DFT results

Si, complex formed by the carbon interstitial and the fluorine interstitial, charge -1, Cs symmetry, local vibrational mode: the 2nd highest of 3 found about its light atoms by PBEsol at r2SCAN's lattice (remark: further local modes may be missing) -> vibrational wavenumber in the harmonic approximation using a cell with 64 sites and a single k point 897 cm⁻¹
Ge(100)-2×1 saturated with one OH and one H per dimer (OH groups aligned on one side of the row), band of the Ge-O stretch of OH bonded to Ge (2 modes per cell) at the reacting site before the step O-H* + Hf(NMe2)4 → O-Hf(NMe2)3* + HNMe2, 1.3 nm² cell by PBEsol -> harmonic band position averaged over modes with intensities as weights 631 cm⁻¹